Calculated properties

Compound, System, Functional, Remark, "Energy change from the stoichiometric interface (relative to F2 at 0 K, uncorrected) [eV per F added]"
"MFM capacitor at V = 0 (film: Pca21 Hf0.5Zr0.5O2 (001), both electrodes: TaN (111) with Ta termination)", "single-domain ordered alloy with 8 cation layers, abrupt contacts to rock-salt TaN strained to the film's lattice, zero of polarization at cubic fluorite, polarized away from the top contact, where 1/2 F is added per outermost cation", RPBE on r2SCAN+rVV10 geometries, not checked against measurements; an electrode reconstructed; an electrode reconstructed in the reference capacitor; includes any change in the interface's reconstruction, -3.42